{"compound": "Si3Ge5", "space_group": "R3m", "system": "+1.5% biaxial strain in the (0001) plane", "method": "Tersoff (force field)", "volume [Å³ per atom]": 22}
{"compound": "Pt5Cu", "space_group": "P-62m", "system": "+1.8% shear strain between [0001] and [1-100]", "method": "MACE-MPA-0 (machine-learned potential)", "energy relative to the unstrained cell [meV/atom]": 0.441, "shear stress [GPa]": 0.516}